HSE06 predicts that BaWN3 (P1) has a calculated largest E_g near the Fermi energy of 1.775 eV and a calculated energy gap between occupied and unoccupied states of 1.775 eV.